First-principles data

formula & functional & remark & E$_m$ of the substitutional F–Ir vacancy pair along [1$\bar{1}$0] [eV] & E$_m$ of the substitutional F–Ir vacancy pair along [33$\bar{2}$] [eV] & interstitial F E$_m$ ∥ [1$\bar{1}$0] [eV] & interstitial F E$_m$ ∥ [33$\bar{2}$] [eV] \\
\hline
F diffusion along the Σ11 (113)[1$\bar{1}$0] symmetric tilt grain boundary in fcc Ir & RPBE & the same calculation in r2SCAN missed its lab check & 2.06 & 2.80 & 0.44 & 1.32 \\